Simulation summary

DFT-PBEsol gives Cu3Sb [I4/mmm] a calculated energy band gap of 0.00 eV. PBEsol+DMFT predicts that PdO$_2$F [C222$_1$] has a largest lasting magnetic moment of any d shell in the paramagnetic regime of 0.701 μ_B and a largest instantaneous d-shell magnetic moment of 1.276 μ_B. DFT-HSE06 gives RuPSe [P21/c] (on the lattice of RuAsSe) a calculated energy band gap of 0.83 eV. PBEsol+U predicts that ordered ZnS$_{0.25}$Te$_{0.75}$ [P3m1] has an average volume per atom of 25.4 Å^3/atom.